At the GGA-PBEsol level, the (010) surface plane of WP<sub>2</sub> in C2/m (9.4 Å thick film) shows a work function φ of 4.89 eV.
At the r2SCAN meta-GGA level, Al-site Zn in InGa<sub>2</sub>AlP<sub>4</sub> in I-4 (sublattice concentration 1/5) shows a length of lattice vector a of 5.575 Å, a lattice constant c of 11.09 Å, a ⟨d<sub>NN</sub>⟩ (dopant site, 4-fold coordination) of 2.373 Å and a relative variation of the volume per atom of -0.177 %.
According to GGA-PBEsol, Ir4CuAl5 in P4/mmm has a mean atomic volume of 13.3 Å3/atom.
According to PET-OMat-S (machine-learned potential), Si-site Al in LaRh<sub>6</sub>Si<sub>3</sub>Sb in P-6m2 (sublattice concentration 1/9) has an energy of substitution of 0.22 eV.
According to GGA-PBEsol, the (11-20) surface plane of Zr<sub>4</sub>SnC<sub>2</sub>Se in P-6m2 (8.5 Å thick film) has a work function φ of 3.49 eV.
At the HSE06 hybrid DFT level, the (100) surface plane of Ni<sub>3</sub>Al<sub>2</sub> in Fdd2 (6.3 Å thick film) shows a calculated VBM–CBM gap of 0.00 eV.
According to rigid-ion Morse (force field), MgZn<sub>3</sub>Ge<sub>2</sub>Si<sub>2</sub>O<sub>12</sub> in P1 has a transverse elastic wave velocity in the polycrystal of 2.951 km s⁻¹ and a θ<sub>D</sub>^el of 428.7 K.
According to SCAN+rVV10, CdSn4Se5 in I4/mmm (remark: doubtful: it includes the strain energy of another functional's geometry) has a ΔH<sub>f</sub> of -0.41 eV atom⁻¹.
According to mBEEF, the (110) surface plane of CsIF in I4/mmm (12.3 Å thick film) (remark: doubtful: it includes the strain energy of another functional's geometry) has a γ<sub>surf</sub> of 0.08 J m-2.
According to r2SCAN+rVV10, In-site Sb (site 1 of 2) in In<sub>3</sub>Te<sub>4</sub> in R-3m (sublattice concentration 1/12) has a length of lattice vector a of 4.287 Å, a lattice constant c of 41.03 Å, a ⟨d<sub>NN</sub>⟩ (dopant site, 6-fold coordination) of 3.056 Å and a relative variation of the volume per atom of 0.558 %.
At the GGA-PBEsol level, the (10-10) surface plane of Ru<sub>3</sub>Co in P6<sub>3</sub>/mmc (9.1 Å thick film) shows a net magnetization of 0.20 μB/atom.
At the GGA-PBEsol level, Co-site Ir in CoAlSi in F-43m (sublattice concentration 1/8) shows an energy of substitution of -0.42 eV.